Calculated properties

compound & symmetry & case & theory & remark & result & lab value \\
\hline
cubic Ca4O3 & P-43m & - & PET-OMat-S+D3(BJ) (machine-learned potential) & - & average volume per atom 20.9 Å³/atom & - \\
Heusler FeCo2Ge & - & uniaxial strain ∥ [110]: -1.2% & SevenNet-0 (machine-learned potential) & without LO-TO splitting & ω_max(Γ) 229 cm-1 & - \\
rhombohedral SnPb3Se3Te & R3m & - & mBEEF & - & ΔHf -0.36 eV per atom & - \\
TaAu3 & P63/mmc & - & HSE06 & - & calculated VBM–CBM gap 0.00 eV & - \\
rhombohedral TaO & R-3m & pressure: 8 GPa & LDA & - & near-Fermi-level density of states (DOS, window half-width ≈ 0.2 eV) 0.398 states/eV per atom; mean Fermi velocity ⟨vF⟩ 8.315 10⁵ m/s & - \\
Nb2MoO8 & Cm & - & PBEsol & - & direction-averaged optical dielectric constant 5.980; polarization-averaged long-wavelength refractive index 2.445 & - \\
rhombohedral Na3TiF7 & R3m & - & LDA & doubtful: it includes the strain energy of another functional's geometry & ΔHf -3.23 eV per atom & - \\
orthorhombic ThTeF2 & Pmmn & uniaxial strain ∥ [001]: -1.6% & OFR2 & - & calculated Eg (direct) 1.542 eV & - \\
tetragonal Cu3Zn & P4/mmm & - & r2SCAN & - & average volume per atom 11.9 Å³/atom & - \\
rhombohedral CoPt2NiSi2 & R3m & - & PBEsol & without LO-TO splitting & ω_max(Γ) 393 cm-1 & - \\
orthorhombic La2Pt2Mg & Immm & - & HSE06 & - & ΔHf -1.04 eV per atom & - \\
Cu2PbSTeSe & P21 & - & PET-MAD-S 1.6 (machine-learned potential) & without LO-TO splitting & ω_max(Γ) 297 cm-1 & - \\
monoclinic Nb2Mo4IrAl & Pm & - & LDA & doubtful: it includes the strain energy of another functional's geometry & ΔHf -0.21 eV per atom & - \\
Zr3Ru & Immm & - & SCAN+rVV10 & - & average volume per atom 19.8 Å³/atom & - \\
tetragonal TaPO5 & P4/nmm & lattice parameters set to TaSbO5 values & r2SCAN & - & mean distance to the closest neighbouring atom 1.646 angstrom; mean bond length between the P site and its 4 nearest neighbours 1.568 angstrom & - \\
Hf3TiO8 & P-43m & - & DD-r2SCANH & - & calculated Eg (direct) 5.660 eV & - \\
tetragonal Tl2CdZnF6 & P4/mmm & pressure: 8 GPa & SCAN+rVV10 & - & average volume per atom 14.2 Å³/atom & - \\
orthorhombic TaNbSiGe & Pmm2 & - & HSE06 & - & calculated VBM–CBM gap 0.00 eV & - \\
orthorhombic CrIrSe & Cmcm & lattice parameters set to CrIrTe values & HSE06+D3(BJ) & without LO-TO splitting & ω_max(Γ) 371 cm-1 & - \\
rhombohedral CaNiF6 & R-3 & +4.5% strain along the [1-100] axis, no transverse cell relaxation & PBEsol & - & low-frequency dielectric constant 6.1 & - \\
trigonal SrCoO6Br & P312 & - & PET-OMat-S (machine-learned potential) & - & elastic stiffness c44 39.40 GPa; Poisson's ratio (Voigt–Reuss–Hill average) 0.291; longitudinal sound velocity vl (polycrystalline) 6.106 km/s; transverse acoustic velocity vT in polycrystalline form 3.316 km/s; ΘD (elastic) 470.1 K & - \\
cubic perovskite BaFeO3 & - & - & HSE06 & - & lowest Γ-point phonon frequency excluding acoustic modes (imaginary reported as negative) 136.7 cm-1 & - \\
fcc Au & - & uniaxial strain ∥ [111]: -0.75% & optB86b-vdW & - & calculated VBM–CBM gap 0.00 eV & unstrained Au (Fm-3m): band gap = 0 eV (a metal, no gap) \\
orthorhombic Mo2CoB2 & Immm & (001)-plane biaxial strain: +1%, cell clamped out of plane & rev-vdW-DF2 & - & near-Fermi-level density of states (DOS, window half-width ≈ 0.2 eV) 0.546 states/eV per atom & - \\
trigonal Pb6SSeTe4 & P3m1 & - & rVV10 & - & lowest Γ-point phonon frequency excluding acoustic modes (imaginary reported as negative) 21.69 cm-1 & - \\
tetragonal Mg4PtCu & I422 & - & PET-OMat-S (machine-learned potential) & - & ΔHf -0.41 eV per atom & - \\
trigonal CsGaPH & P3m1 & - & evGW@r2SCAN & - & calculated Eg (direct) 2.910 eV & - \\
trigonal Ta5NbCN2 & P3m1 & - & PET-OMat-S (machine-learned potential) & - & average volume per atom 13.7 Å³/atom & - \\
tetragonal BeIn2SiN4 & I-42m & - & MS2 & - & average volume per atom 11.6 Å³/atom & - \\
CoAg7 & I4/mmm & - & optB86b-vdW & not the ground state & magnetic moment per atom 0.21 μ_B/atom & - \\
trigonal Sc2CuGa3 & P3m1 & - & r2SCAN & - & unit-cell parameter a 4.216 angstrom; unit-cell edge length c 6.697 angstrom; theoretical density 5.841 g/cc; mean distance to the closest neighbouring atom 2.597 angstrom & - \\
hexagonal NaTaO2 & P6_3/mmc & - & HSE06 & - & calculated VBM–CBM gap 2.36 eV & - \\